Computed values

## aqueous conversion of [Ni(C2O4)2(H2O)2]²⁻ (octahedral, triplet, ligand bound by 4 carboxyl O) to [Ni(C2O4)2(H2O)]²⁻ (square pyramidal, triplet, ligand bound by 4 carboxyl O), balanced by liquid water; ligand, in any protonation state: oxalate
LC-ωPBE-D3(BJ)/SMD//B3LYP-D4 with no outer waters results
remark: not checked against measurements
ΔG⦵ at 25 °C: 11.2 kJ/mol

## aqueous conversion of [Cr(C2H7NO)(H2O)5]³⁺ (octahedral, quartet, ligand bound by 1 alcohol O, protonated at amine N) to [Cr(C2H8NO)(OH)(H2O)4]³⁺ (octahedral, quartet, ligand bound by 1 alcohol OH, protonated at amine N and coordinated alcohol O), balanced by liquid water; ligand, in any protonation state: ethanolamine
ωB97M-V/SMD//B3LYP-D4 with 12 explicit outer waters and a learned potential's vibrations results
remark: not checked against measurements; unsure by about 10 kJ/mol
ΔG⦵ at 25 °C: 2.0 kJ/mol

## aqueous conversion of [Zr(H2PO4)(OH)(H2O)6]²⁺ (dodecahedral, singlet, ligand bound by 1 phosphoryl O, protonated at phosphoryl O ×2) to [Zr(H2PO4)(OH)(H2O)5]²⁺ (pentagonal bipyramidal, singlet, ligand bound by 1 phosphoryl O, protonated at phosphoryl O ×2), balanced by liquid water; ligand, in any protonation state: phosphate
ωB97M-V/SMD//B3LYP-D4 with no outer waters results
remark: not checked against measurements
ΔG⦵ at 25 °C: 1.7 kJ/mol

## aqueous conversion of [Cu(C3H4N2)(H2O)5]²⁺ (octahedral, doublet, ligand bound by 1 ring N, protonated at ring N) to [Cu(C3H4N2)(H2O)4]²⁺ (square pyramidal, doublet, ligand bound by 1 ring N, protonated at ring N), balanced by liquid water; ligand, in any protonation state: pyrazole
LC-ωPBE-D3(BJ)/SMD//B3LYP-D4 with no outer waters results
remark: not checked against measurements
ΔG⦵ at 25 °C: 1.0 kJ/mol